{"formula": "hydroxylated monoclinic ZrO2(001), with 7.5 bridging OH per nm²", "case": "Al atom (in CH3AlCl; bonded to C and Cl, and to 3 O of the surface) of the adsorbed product of the step O-H* + AlMe2Cl → O-AlMeCl* + CH4, coverage 0.93 per nm²", "xc": "PBEsol ΔSCF on r²SCAN+rVV10 geometries", "remark": "its lab check passed, but had no case like this; its calibration, in a metal, may not carry over; the product may have lower forms", "Al 2p3/2 core-level binding energy (CLBE, from the surface's pre-adsorption vacuum level, aligned to one measured peak) [eV]": 78.27}
{"formula": "bare AlN(10-10)", "case": "surface Al atom (bonded to 4 N, and to Zr of the adsorbate; 1.0 Å below the adsorbate-free surface's top heavy atom) beside reacted ZrCp(NMe2)3 (split into C9H17N2Zr (on Al and N) and C2H6N (on Al)), coverage 0.59 per nm²", "xc": "r²SCAN ΔSCF on r²SCAN+rVV10 geometries", "remark": "its lab check passed, but had no case like this; its calibration, in a metal, may not carry over; other products may be lower", "Al 2p3/2 core-level binding energy (CLBE, from the surface's pre-adsorption vacuum level, aligned to one measured peak) [eV]": 77.73}
{"formula": "clean α-Al2O3(0001) surface", "case": "surface Al atom (bonded to 5 O; 1.6 Å below the adsorbate-free surface's top heavy atom; one of 2 alike) beside intact adsorbed WOCl4, coverage 0.73 × 10¹⁴ cm⁻²", "xc": "HSE06 ΔSCF on r²SCAN+rVV10 geometries", "remark": "its lab check passed, but had no case like this; partly dissociated, with a bond stretched by over 18%; its calibration, in a metal, may not carry over; at best metastable, as a reacted form is lower; a bond of the surface opens", "Al 2p3/2 core-level binding energy (CLBE, from the surface's pre-adsorption vacuum level, aligned to one measured peak) [eV]": 78.62}
{"formula": "hydroxylated hexagonal (wurtzite) ZnO(10-10) with terminal OH at 3.0, bridging OH at 3.0 and H2O at 3.0 per nm²", "case": "Al atom (in C4H10AlO; bonded to O and C, and to 2 O of the surface) of the adsorbed product of the step O-H* + AlMe2(OiPr) → O-AlMe(OiPr)* + CH4, coverage 0.75 × 10¹⁴ cm⁻²", "xc": "r²SCAN ΔSCF on r²SCAN+rVV10 geometries", "remark": "its lab check passed, but had no case like this; its calibration, in a metal, may not carry over; the product may have lower forms", "Al 2p3/2 core-level binding energy (CLBE, from the surface's pre-adsorption vacuum level, aligned to one measured peak) [eV]": 78.22}
{"formula": "Ru(0001), with a quarter layer of O in hcp hollows (2×2)", "case": "Al atom (bonded to C and 2 Cl, and to O of the surface) of intact adsorbed AlMeCl2, coverage 0.99 per nm²", "xc": "r²SCAN ΔSCF on r²SCAN+rVV10 geometries", "remark": "its lab check passed, but had no case like this; its calibration, in a metal, may not carry over", "Al 2p3/2 core-level binding energy relative to EF (calibrated against one experimental peak) [eV]": 74.19}
{"formula": "clean anatase TiO2(101)", "case": "Al atom (bonded to 3 Cl, and to O of the surface) of intact adsorbed AlCl3, coverage 0.86 × 10¹⁴ cm⁻²", "xc": "HSE06 ΔSCF on r²SCAN+rVV10 geometries", "remark": "its lab check passed, but had no case like this; its calibration, in a metal, may not carry over", "Al 2p3/2 core-level binding energy (CLBE, from the surface's pre-adsorption vacuum level, aligned to one measured peak) [eV]": 80.20}
{"formula": "SiO2(101) (α-cristobalite, 4.9 OCH3 nm⁻²)", "case": "Al atom (in C2H6Al; bonded to 2 C, and to 2 O of the surface) of reacted AlMe3 (split into C2H6Al (on O) and C2H6 (with CH3 from the slab, with no bond to the surface)), coverage 0.61 × 10¹⁴ cm⁻²", "xc": "PBEsol ΔSCF on r²SCAN+rVV10 geometries", "remark": "its lab check passed, but had no case like this; its calibration, in a metal, may not carry over; other products may be lower", "Al 2p3/2 core-level binding energy (CLBE, from the surface's pre-adsorption vacuum level, aligned to one measured peak) [eV]": 77.71}
{"formula": "bare Co(0001)", "case": "Al atom (bonded to C and Cl, and to 3 Co of the surface) of intact adsorbed AlMe2Cl, coverage 1.19 per nm²", "xc": "r²SCAN ΔSCF on r²SCAN+rVV10 geometries", "remark": "its lab check passed, but had no case like this; partly dissociated, with a bond stretched by over 18%; its calibration, in a metal, may not carry over; at best metastable, as a reacted form is lower", "Al 2p3/2 core-level binding energy relative to EF (calibrated against one experimental peak) [eV]": 73.16}
{"formula": "Al(111) (clean surface)", "case": "surface Al atom (bonded to 8 Al, and to N of the adsorbate; 0.1 Å above the adsorbate-free surface's top heavy atom; one of 2 alike) beside intact adsorbed N2O, coverage 0.91 × 10¹⁴ cm⁻²", "xc": "PBEsol ΔSCF on r²SCAN+rVV10 geometries", "remark": "its lab check passed, but had no case like this; at best metastable, as a reacted form is lower", "Al 2p3/2 core-level binding energy relative to EF (calibrated against one experimental peak) [eV]": 73.00, "binding energy offset of the aluminum 2p3/2 photoemission peak from the substrate's own peak [eV]": 0.35}
{"formula": "Si0.5Ge0.5(100)-p(2×2) (clean, asymmetric-dimer model)", "case": "Al atom (bonded to 3 Cl, and to Ge of the surface) of intact adsorbed AlCl3, coverage 0.82 × 10¹⁴ cm⁻²", "xc": "PBEsol ΔSCF on r²SCAN+rVV10 geometries", "remark": "its lab check passed, but had no case like this; one random arrangement of the alloy; its calibration, in a metal, may not carry over", "Al 2p3/2 core-level binding energy (CLBE, from the surface's pre-adsorption vacuum level, aligned to one measured peak) [eV]": 79.16}
{"formula": "Au(111) (clean surface)", "case": "Al atom (in C2H6Al; bonded to 2 C, and to 2 Au of the surface) of the adsorbed product of the step AlMe3 → AlMe2* + Me*, coverage 0.86 × 10¹⁴ cm⁻²", "xc": "RPBE ΔSCF on r²SCAN+rVV10 geometries", "remark": "its lab check passed, but had no case like this; the real surface's full reconstruction is left out; its calibration, in a metal, may not carry over; the product may have lower forms", "Al 2p3/2 core-level binding energy relative to EF (calibrated against one experimental peak) [eV]": 72.45}
{"formula": "clean Cu2O(111)", "case": "Al atom (in C4H10AlO; bonded to O and C, and to 2 O of the surface) of reacted AlMe2(OiPr) (split into C4H10AlO (on Cu and O) and CH3 (on O)), coverage 0.81 × 10¹⁴ cm⁻²", "xc": "r²SCAN ΔSCF on r²SCAN+rVV10 geometries", "remark": "its lab check passed, but had no case like this; another termination may be more stable; the surface is metastable, as it has a lower form; includes a rearrangement of the slab; its calibration, in a metal, may not carry over; other products may be lower", "Al 2p3/2 core-level binding energy (CLBE, from the surface's pre-adsorption vacuum level, aligned to one measured peak) [eV]": 78.46}